First-principles data

Within WC, cubic NbCo₄Al (space group F-43m) is found to have an electronic DOS in a window of about ±0.2 eV centered on the Fermi energy of 1.241 states/eV per atom.

PdPt5 (space group C2/m) was studied in r²SCAN, where its electronic DOS in a window of about ±0.2 eV centered on the Fermi energy equals 1.749 states/eV per atom.